Simulation summary

r2SCAN predicts that SbSn2Zr8 [C2/m] has an abs. cross section per particle volume (small sphere in water, 400–700 nm) of 14 μm²/μm³ and an abs. cross section per particle volume (small sphere in water, 700–1350 nm) of 4.5 μm²/μm³.

r2SCAN predicts that AgSiY [P-62m] has an abs. cross section per particle volume (small sphere in water, 400–700 nm) of 11 μm²/μm³ and an abs. cross section per particle volume (small sphere in water, 700–1350 nm) of 4.0 μm²/μm³.

r2SCAN+rVV10 predicts that K3PrSe6Tm2 [C2/m] has an E_form of -2.03 eV/atom.

r2SCAN+U gives BaF6Mn [R-3m] an electron density-of-states effective mass of 7.5 m_e, a Nc at 300 K of 5.1e+20 cm^-3, an energy separation to the next conduction band of the same spin of 0.00 eV, a ΔE from CBM to opposite-spin CBM of 0.69 eV, a mh of 4.8 m_e and a density-of-states mass md* for holes of 6.6 m_e.

r2SCAN predicts that Ba2CaCrN4 [Pmmn] has a CBM effective mass of 0.99 m_e.

HSE06 predicts that Cl8CsPuSr2 [Pmmm] has a calculated Eg^dir of 3.52 eV.

r2SCAN+rVV10 predicts that Rb3Ti3P7S25 [P63] has an elastic stiffness constant C11 of 30.4 GPa, an elastic stiffness constant C12 of 14.0 GPa, an elastic stiffness constant C13 of 9.5 GPa, an elastic stiffness constant C33 of 20.7 GPa and an elastic stiffness constant C44 of 4.8 GPa.

r2SCAN+rVV10 gives Cl10Cs3Nb2O [I4/mmm] a μ0M of 0.024 T.

r2SCAN gives Na2LiP3O9·4H2O [P-1] a mh* (7° from b) of 22 m_e.

r2SCAN gives Ti6Al2P [P-62m] a bulk modulus B0 of 133 GPa.

r2SCAN predicts that Au5Sr [F-43m] has an interband contribution to ε2 at 0.5 eV of 85, an interband contribution to ε2 at 0.75 eV of 26, an interband contribution to ε2 at 1 eV of 19, an interband contribution to ε2 at 1.25 eV of 20, an interband contribution to ε2 at 1.5 eV of 29 and an interband contribution to ε2 at 2 eV of 17.

r2SCAN gives Cu2MnNa2Te4 [C2/m] a density of electronic states at εF of 0.44 per eV per atom.

r2SCAN predicts that NiPt2Sn3Y3 [P-62m] has an optical reflectivity R at 450 nm of 44 %, an optical reflectivity R at 550 nm of 47 %, an optical reflectivity R at 633 nm of 55 % and an optical reflectivity R at 650 nm of 56 %.

r2SCAN gives Sr2AgZn4In3 [P-4m2] an interband contribution to ε2 at 0.5 eV of 80, an interband contribution to ε2 at 0.75 eV of 37, an interband contribution to ε2 at 1 eV of 26, an interband contribution to ε2 at 1.25 eV of 21, an interband contribution to ε2 at 1.5 eV of 19 and an interband contribution to ε2 at 2 eV of 20.

r2SCAN gives LiO6Ra2Re [Fm-3m] an average Li Bader charge of 0.92 e, an average Ra Bader charge of 1.67 e, an average Re Bader charge of 3.05 e and an average O Bader charge of -1.22 e.

r2SCAN gives AuHo [Pm-3m] an average volume of holmium atoms by Bader partitioning of 16.2 Å^3 and an average volume of gold atoms by Bader partitioning of 28.6 Å^3.

r2SCAN+rVV10 gives PtZr6Cl15 [Im-3m] a total spin magnetic moment with spin-orbit coupling of 0.90 μB per formula unit.

r2SCAN+rVV10 gives K3S4V [Pnma] a hole effective mass along the b axis of 1.8 m_e, a hole effective mass along a of 2.0 m_e and a hole mass parallel to the c-axis of 4.4 m_e.

r2SCAN predicts that CuLa2Si2Zn [P-6m2] has an abs. cross section per particle volume (small sphere in water, 400–700 nm) of 16 μm²/μm³ and an abs. cross section per particle volume (small sphere in water, 700–1350 nm) of 5.6 μm²/μm³.

r2SCAN+U predicts that FeK2O8P2 [P-3] has a hole effective mass mh* in the (001) plane of 30 m_e and a hole mass parallel to the c-axis of 22 m_e.

r2SCAN gives AgAu3Ba2Ge4 [P-4m2] an interband contribution to ε2 at 0.5 eV of 61, an interband contribution to ε2 at 0.75 eV of 36, an interband contribution to ε2 at 1 eV of 20, an interband contribution to ε2 at 1.25 eV of 21, an interband contribution to ε2 at 1.5 eV of 18 and an interband contribution to ε2 at 2 eV of 12.

r2SCAN+rVV10 gives Bi2K3Na2Rb [P3m1] a shortest Na–Bi bond length of 3.30 Å, a dNN(K–K) of 3.68 Å, a shortest K–Bi bond length of 3.70 Å and a shortest Rb–K bond length of 3.72 Å.

r2SCAN gives InNb10Sn3Ta2 [Pmmm] an absolute value of the nuclear quadrupole coupling constant of indium of 14.9 MHz and an In NQR frequency ν_NQR (highest line) of 2.48 MHz.

r2SCAN gives BrEu3O4 [Cmcm] a shortest Eu–O bond length of 2.23 Å and a shortest Eu–Br bond length of 3.20 Å.

r2SCAN predicts that B2EuO6Ti [R-3] has an energy above the hull (EAH) of 6 meV/atom, a cohesive energy of 6.66 eV/atom and a volumetric mass density of 4.75 g/cm3.

r2SCAN gives BiIrO6Sn [P-31c] an atomic volume of 13.3 Å^3/atom.

r2SCAN+U gives BaMnO6Te [P312] a Vzz at the Ba nucleus of -15.5 ×10²¹ V/m², an EFG asymmetry parameter η at the Ba site of 0.00, an absolute value of the nuclear quadrupole coupling constant of barium of 88.6 MHz, a Ba NQR frequency ν_NQR (highest line) of 44.3 MHz, a Vzz at the Mn nucleus of 1.06 ×10²¹ V/m² and an EFG asymmetry parameter η at the Mn site of 0.01.

r2SCAN gives In6MgNiSr2 [P-3m1] an abs. cross section per particle volume (small sphere in water, 400–700 nm) of 15 μm²/μm³ and an abs. cross section per particle volume (small sphere in water, 700–1350 nm) of 5.5 μm²/μm³.

r2SCAN gives GaInIrSr [R3m] a L* of 80, a CIELAB a* of 1, a CIELAB b* of 1 and a chroma C* of 2.

r2SCAN predicts that ZrTi2NiPd3As4 [Pm] has a shortest Ni–As bond length of 2.36 Å, a shortest Pd–As bond length of 2.45 Å, a shortest Ti–As bond length of 2.53 Å and a shortest Zr–As bond length of 2.71 Å.

r2SCAN predicts that Ni6GaGe [Fm-3m] has an elastic stiffness constant C11 of 303 GPa, an elastic stiffness constant C12 of 162 GPa and an elastic stiffness constant C44 of 125 GPa.

r2SCAN shifted to the HSE06 gap gives Ag3P2O7 [Imma] a calculated E_onset − Eg of 0.00 eV, a direct absorption edge (α = 10 μm⁻¹) of 1.57 eV, a coefficient of direct absorption for 589 nm light of 30 per μm and an ideal solar conversion efficiency of a 0.5 micron thick PV cell without phonon-assisted absorption of 32.9 %.